Computed values

r2SCAN on r2SCAN+rVV10 geometries run on adsorbate-free Ta (110) facet, C atom (in C5H5; bonded to H and 2 C, and to Ta of the surface) of the adsorbed product of the step RuCp2 → Ru(C5H5)* + C5H5*, coverage = 0.81/nm2 (remark: the product may have lower forms) finished: Bader atomic charge q(C) in the electronic ground state = -0.24 e, C Bader charge (core-hole state, incl. hole charge) = -1.26 e, screening electrons gained by the adsorbate with the core hole (Bader count, which overstates charge transfer) = 0.90
RPBE//r2SCAN+rVV10 run on Br-substituted bixbyite Y2O3(111) (initially bare, 3.1 O nm⁻² replaced, 2 Br for each), removal of one surface atom as YBr3(g), 1.94 nm² surface cell (remark: not checked against measurements; a rebuilt layer, which a real surface needn't reach; an upper bound) finished: E_rem, lowest value among the sites found, any ligands sourced from the surface = 4.17 eV
DFT (r2SCAN) run on gallium(III) phosphide (GaP), native Ga interstitial, net magnetization 1 μB (q = +2), 0 μB (q = +1), metastable geometry for q = +1 finished: ΔQ in the one-dimensional configuration coordinate diagram (+2/+1) = 0.78 amu^½ Å, max. atomic displacement, +2/+1 = 0.03 Å
DFT (r2SCAN) run on GaAlAs2 (P-4m2) with Si on 12.5% of the Ga sites (1.4×10²¹ cm⁻³), ordered alloy, periodic array of neutral dopants, at the undoped r2SCAN lattice, no spin-orbit coupling (remark: not checked against measurements) finished: free-electron count per dopant = 1
RPBE run on Ag transport along the coincidence interface of Cu(111) with α-Al2O3(0001), Al-terminated, near-coincidence 13:4 cell, rotated through 13.9°, Al2O3 layer under -4.2% and -4.2% in-plane strain (remark: the same calculation in r2SCAN missed its lab check; an idealized interface; the cell's two interfaces act on each other across the thin layer) finished: energy difference between substitutional Ag and the most stable state of Ag there = 0.00 eV
transition-state theory on RPBE//r2SCAN+rVV10 run on α-quartz SiO2(0001), fully dehydroxylated, Si–O–Si bridged, etch step (*O)3SiF + H2O(g) → (*O)2SiF(OH) + *OH (H2O breaking the Si-O back bond; once the site has reacted with 1 HF), 1.44 nm² surface cell (remark: r2SCAN+rVV10 missed its lab check on barriers) finished: log₁₀ of the barrier-crossing rate (s⁻¹ per free site) from the gas phase at 25 °C and 1 Torr = -20.9, log₁₀ of the barrier-crossing rate (s⁻¹ per free site) from the gas phase at 250 °C and 1 Torr = -11.0, log₁₀ of the barrier-crossing rate (s⁻¹ per free site) from the gas phase at 600 °C and 1 Torr = -5.7
spin-polarized r2SCAN+rVV10 on geometries relaxed without spin run on short-circuited Pd/PbZr0.5Ti0.5O3/Pd heterostructure (tetragonal P4mm film, all layers (001)-oriented), 16 cation planes thick, ending in (Zr,Ti)O2 below and PbO above, ordered alloy, fcc Pd strained to fit the film, single domain, polarized toward the top interface (remark: the same calculation in HSE06 missed its lab check; sensitive to the k-mesh; sensitive to spin) finished: conduction-band offset from the electrode Fermi level (P away from the interface) = 1.88 eV, electron SBH at the interface on the head side of the polarization vector = 2.02 eV, φBp at the interface where P points from the electrode into the film = 0.92 eV, depth of the valence-band maximum below the electrode Fermi level (P toward the interface) = 0.78 eV
PBEsol ΔSCF on r2SCAN+rVV10 geometries run on Ru(0001) surface with a 1/4 ML p(2×2) oxygen adlayer in hcp hollow sites, Cl atom (bonded to Ge, and to Ru of the surface) of intact adsorbed GeCl4, coverage = 0.99/nm2 (remark: its lab check passed, but had no case like this; at best metastable, as a reacted form is lower) finished: binding energy of the Cl 2p3/2 photoemission line (zero at the Fermi level, calibrated using one measured line) = 199.50 eV
DD-r2SCAN run on alpha-aluminium oxide (R-3c, rhombohedral), Zn atom occupying an Al lattice site neighboring a H interstitial, M_tot = 2 μ_B at q = +2, M_tot = 1 μ_B at q = +1 (remark: it has rearranged away from the named sites; one vibration describes it poorly; the carrier changes its orbital on the way; such barriers missed their lab check, and real ones can be far lower) finished: activation barrier for capture of a hole at charge +1, Marcus model = 0.01 eV
RPBE ΔSCF on r2SCAN+rVV10 geometries run on adsorbate-free Cu (100) facet, C atom (in CH3; bonded to 3 H, and to 2 Cu of the surface; one of 2 alike) of reacted InMe3 (split into CH3In (on Cu) and 2 × CH3 (on Cu)), coverage = 0.99/nm2 (remark: its lab check passed, but had no case like this; other products may be lower) finished: binding energy of the C 1s photoemission line (zero at the Fermi level, calibrated using one measured line) = 283.55 eV
DFT (r2SCAN) run on amorphous oxide with a metal composition of In:Ga:Zn = 3:2:1, O atom (bonded to 1 In and 2 Ga; 3.83 Å from the defect) (the higher in coupling of 2 such) at an O vacancy holding one H (charge +1; as H on metal; the missing O was bonded to 1 In, 1 Ga and 1 Zn; nearest metals Ga at 1.8 Å, In at 2.1 Å, Zn at 2.3 Å, Ga at 3.1 Å and In at 3.7 Å) (remark: such values missed their lab check; a learned potential made the glass) finished: ¹⁷O QCC (C_Q) = 5.75 MHz, ηQ = 0.12
PBEsol on HSE06 geometries run on elemental silicon (Si), substitutional Au neighboring substitutional Se, charge +1, spin 1, about C3v symmetry, nucleus: Si with 3 Si at 2.33 to 2.34 Å and 1 Au at 2.40 Å, 2.4 Å from the atom with the most spin, mean of 3 alike (remark: the ground state is unsure; the isotropic part lacks core polarization) finished: isotropic hyperfine interaction with the ²⁹Si nucleus = -34.2 MHz, ²⁹Si anisotropic hyperfine parameter b (with A∥ = a + 2b) = -12.0 MHz